Calculated properties

Calculations on CaSe2 (space group I4/mcm) with r²SCAN yield a Ca-projected ⟨ωph⟩ of 162 cm^-1 and a Se-projected ⟨ωph⟩ of 133 cm^-1.
Calculations on DyCuPb (space group P63mc) with r²SCAN yield a phonon energy at 50% accumulation of the 77 K electrical resistivity of 12 meV.